With HSE06-D3(BJ)//r2SCAN+rVV10, we obtain for the reaction [C7H5O2]* + HfCl4 → Cl* + [C7H5O2]HfCl3 at a full inhibitor layer of benzoic acid (bound by PhCOOH + NH2* → C7H5O2* + NH3; 4.3 per nm²), less one molecule per cell, on a-Si3N4 with 4.3 NH2/nm² and 4.3 NH/nm² (1.16 nm² cell) (remark: not checked against measurements; its edge-sharing tetrahedra may be unusually reactive; one patch of a glass that a learned potential made; the slab has a lower form) a transition-state energy relative to the separated reactants of 1.10 eV, a ΔE‡ (from the adsorbed state) of 1.86 eV, a final-state energy with products adsorbed, relative to reactants at infinite separation of -0.07 eV and an energy of the separated products relative to the separated reactants of 0.32 eV.
Calculations on the reaction InMe3 → InMe2* + Me* (InMe3 = trimethylindium) at a full inhibitor layer of aniline (bound by aniline → C6H6N* + ½ H2; 2.6 per nm²) on bare Mo(110) (1.54 nm² cell) with optB88-vdW//r2SCAN+rVV10 (remark: not checked against measurements; an unconfirmed saddle) yield a transition-state energy relative to the separated reactants of 1.16 eV.
With rev-vdW-DF2//r2SCAN+rVV10, we obtain for the reaction Zr(NMe2)4 → C8H23N4Zr* + H* (by C-H scission; Zr(NMe2)4 = tetrakis(dimethylamido)zirconium) at a full inhibitor layer of bis(dimethylamino)dimethylsilane (bound by SiMe2(NMe2)2 → SiC4H12N* + C2H6N*; 1.3 per nm²), less one molecule per cell, on clean tungsten (110) surface (1.48 nm² cell) (remark: not checked against measurements; its electronic state is in doubt) a transition-state energy relative to the separated reactants of -1.72 eV, a ΔE‡ (from the adsorbed state) of 0.34 eV, a ΔE_TS = E_TS(with inhibitor) − E_TS(without inhibitor), best site on each surface of 1.49 eV and a final-state energy with products adsorbed, relative to reactants at infinite separation of -2.68 eV.
With optB88-vdW//r2SCAN+rVV10, we obtain for the reaction Ru(EtCp)(dmpd) → Ru(dmpd)* + EtCp* (Ru(EtCp)(dmpd) = (2,4-dimethylpentadienyl)(ethylcyclopentadienyl)ruthenium) at a full inhibitor layer of acetylacetone (enol) (bound by Hacac → C5H7O2* + ½ H2; 3.4 per nm²) on bare TiN(100) (1.78 nm² cell) (remark: not checked against measurements; a surface atom is drawn up, over an unknown barrier; from a constrained structure, not a true saddle; its electronic state is in doubt) a transition-state energy relative to the separated reactants of 4.83 eV, a ΔE‡ (from the adsorbed state) of 5.59 eV and a ΔE_TS = E_TS(with inhibitor) − E_TS(without inhibitor), best site on each surface of 4.64 eV.
Calculations on the reaction O-H* + AlMe3 → O-AlMe2* + CH4 (AlMe3 = trimethylaluminium) at a full inhibitor layer of bis(dimethylamino)dimethylsilane (bound by SiMe2(NMe2)2 + H* → SiC4H12N* + C2H7N; 2.1 per nm²) on amorphous SiO2 film surface with an areal OH density of 4.1/nm² (1.45 nm² cell) with r2SCAN+rVV10 (remark: not checked against measurements; one patch of a glass that a learned potential made; the slab has a lower form) yield a transition-state energy relative to the separated reactants of 0.00 eV, a ΔE‡ (from the adsorbed state) of 1.29 eV, a ΔE_TS = E_TS(with inhibitor) − E_TS(without inhibitor), best site on each surface of 0.91 eV, a final-state energy with products adsorbed, relative to reactants at infinite separation of -1.65 eV and an energy of the separated products relative to the separated reactants of -1.73 eV.
With optB88-vdW//r2SCAN+rVV10, we obtain for the reaction Ru(tmm)(CO)3 → Ru(tmm)(CO)2* + CO (Ru(tmm)(CO)3 = tricarbonyl(trimethylenemethane)ruthenium) at a full inhibitor layer of ethanol (bound by EtOH + OH* → C2H5O* + H2O; 5.6 per nm²), less one molecule per cell, on Cu2O(100) with 5.6 bridging OH/nm² (model of native copper oxide) (1.43 nm² cell) (remark: not checked against measurements) a transition-state energy relative to the separated reactants of 1.80 eV, a ΔE‡ (from the adsorbed state) of 2.59 eV, a ΔE_TS = E_TS(with inhibitor) − E_TS(without inhibitor), best site on each surface of 1.14 eV, a final-state energy with products adsorbed, relative to reactants at infinite separation of 0.61 eV and an energy of the separated products relative to the separated reactants of 1.75 eV.
Calculations on the reaction [C2H5O]* + HfI4 → I* + [C2H5O]HfI3 at a full inhibitor layer of ethanol (bound by EtOH → C2H5O* + ½ H2; 5.7 per nm²) on clean ruthenium (0001) surface (1.57 nm² cell) with r2SCAN+rVV10 (remark: not checked against measurements; a lower path may exist; from a constrained structure, not a true saddle; the top may be a constrained point on the way into the layer) yield a transition-state energy relative to the separated reactants of 0.44 eV.
Calculations on the reaction HfCp(NMe2)3 → Hf(C5H5)(NMe2)2* + NMe2* (HfCp(NMe2)3 = (cyclopentadienyl)tris(dimethylamido)hafnium) at a full inhibitor layer of pyridine (bound by pyridine → C5H4N* + ½ H2; 4.7 per nm²) on clean copper (111) surface (1.48 nm² cell) with rev-vdW-DF2//r2SCAN+rVV10 (remark: not checked against measurements; a surface atom is drawn up, over an unknown barrier; from a constrained structure, not a true saddle) yield a transition-state energy relative to the separated reactants of 2.89 eV, a ΔE‡ (from the adsorbed state) of 3.44 eV and a ΔE_TS = E_TS(with inhibitor) − E_TS(without inhibitor), best site on each surface of 3.08 eV.
With r2SCAN+rVV10, we obtain for the reaction [C4H10O3Si]H* + HfCp(NMe2)3 → [C4H10O3Si]Hf(C5H5)(NMe2)2* + HNMe2 (HfCp(NMe2)3 = (cyclopentadienyl)tris(dimethylamido)hafnium) at a full inhibitor layer of butyltrihydroxysilane (bound by Si(nBu)(OH)3 + OH* → SiC4H11O3* + H2O; 4.2 per nm²) on amorphous HfO2 with 6.7 OH per nm² (1.19 nm² cell) (remark: not checked against measurements; from a constrained structure, not a true saddle; one patch of a glass that a learned potential made; the reference layer relaxed to a lower form) a transition-state energy relative to the separated reactants of -0.30 eV and a ΔE‡ (from the adsorbed state) of 0.50 eV.
With r2SCAN+rVV10, we obtain for the reaction O-H* + Ti(NMe2)4 → O-Ti(NMe2)3* + HNMe2 (Ti(NMe2)4 = tetrakis(dimethylamido)titanium) at a full inhibitor layer of bis(dimethylamino)dimethylsilane (bound by SiMe2(NMe2)2 + H* → SiC4H12N* + C2H7N; 2.0 per nm²), less one molecule per cell, on amorphous TiO2 film surface with an areal OH density of 4.1/nm² (1.46 nm² cell) (remark: not checked against measurements; an unconfirmed saddle; one patch of a glass that a learned potential made) a transition-state energy relative to the separated reactants of -0.83 eV and a ΔE‡ (from the adsorbed state) of 0.78 eV.
Calculations on the reaction O-[C4H11Si]* + MoCl5 → O-MoCl4* + [C4H11Si]Cl at a full inhibitor layer of butylsilane (bound by SiH3(nBu) + H* → SiC4H11* + H2; 2.7 per nm²) on amorphous Al2O3 with 7.2 OH per nm² (1.11 nm² cell) with r2SCAN+rVV10 (remark: not checked against measurements; an unconfirmed saddle; one patch of a glass that a learned potential made; the slab has a lower form) yield a transition-state energy relative to the separated reactants of -0.42 eV and a ΔE‡ (from the adsorbed state) of 0.63 eV.
With rev-vdW-DF2//r2SCAN+rVV10, we obtain for the reaction Hf(NMe2)4 → HfC8H24N4(H2)* (in which the surface's O-H bond parts, with what it took from the surface in brackets; Hf(NMe2)4 = tetrakis(dimethylamido)hafnium) at a full inhibitor layer of (dimethylamino)trimethylsilane (bound by SiMe3(NMe2) + H* → SiC3H9* + C2H7N; 2.7 per nm²), less one molecule per cell, on model native oxide of W: a-WO3, 4.1 OH nm⁻² (1.46 nm² cell) (remark: not checked against measurements; an unconfirmed saddle; one patch of a glass that a learned potential made) a transition-state energy relative to the separated reactants of 0.50 eV and a ΔE‡ (from the adsorbed state) of 1.16 eV.
Calculations on the reaction Hf(NMe2)4 → Hf(NMe2)3* + NMe2* (Hf(NMe2)4 = tetrakis(dimethylamido)hafnium) at a full inhibitor layer of acetic acid (bound by AcOH → C2H3O2* + ½ H2; 6.8 per nm²), less one molecule per cell, on clean cobalt (0001) surface (1.47 nm² cell) with rev-vdW-DF2//r2SCAN+rVV10 (remark: not checked against measurements; the top may be a constrained point on the way into the layer) yield a transition-state energy relative to the separated reactants of -0.08 eV.
With rev-vdW-DF2 on r2SCAN+rVV10 geometries, we obtain for the reaction Si-O + HCl → Si-Cl + H-O of one molecule with one Si-O bond in CH2-bridged OSG (SiCOH) with CH2 at 25% of the bridging sites (modeled as Si32C16O48H32) (at one 1.62 Å bond picked as typical, with the attacked Si bonded to 3 O and 1 C, and the leaving O to 2 Si at an angle of 142° to the bond) (remark: barely checked against measurements; the glass is a bond-switching model; probably about 0.2 eV too low, to judge by coupled cluster on molecules; the highest of 2 saddles; the attacked bond doesn't fully break; a higher saddle may lie on the way) a transition state energy E_TS (referenced to the free gas and pristine glass) of 1.74 eV and an E_TS − E(lowest state of the molecule beside the bond) of 1.93 eV.
With r2SCAN+rVV10, we obtain for the reaction O-H* + RuO4 → O-RuO3(OH)* on 4H-SiC(0001), with one OH on each top Si atom (0.98 nm² cell) (remark: this method missed its lab check on barriers; a higher saddle may lie on the way; on the hexagonally stacked one of this polytype's two terraces; the path was followed in a higher electronic state) a transition-state energy relative to the separated reactants of 1.03 eV.